Calculations on Ca on Y's site next to Si on Y's site in cubic Y2O3 in Ia-3 (charge -1, spin 1/2, on the Y site with 6 O at a mean 2.28 Å and the Y site with 6 O at a mean 2.28 Å, about C1 symmetry, nucleus: Ca with 6 O at 2.27 to 2.71 Å, part of the defect, 6.62 Å from the atom with the most spin) with HSE (remark: this charge is never the stable one) yield a ⁴³Ca nuclear quadrupole coupling constant of 3.96 MHz, a η_EFG of 0.67 and a Voronoi spin population of the atom of 0.000 electrons.